Simulation summary

HSE06 gives Rb$_4$BeAsP (R3m) a theoretical lowest direct bandgap of 1.582 eV and a directionally averaged hole effective mass (harmonic mean) of 1.819 m_0.
PBEsol gives Ni5Ge (Cmme) (spins ferromagnetic) a total magnetic moment per atom of 0.08 μB/atom.
HSE06 predicts that Pb$_6$SiGeO$_2$ (P4/mmm) has a volume per atom of 24.4 Å3/atom.
HSE06 predicts that Y$_3$O (yttrium oxide) (P6$_3$22) has an electronic density of states near the Fermi level (within about 0.2 eV) of 0.937 states/eV per atom.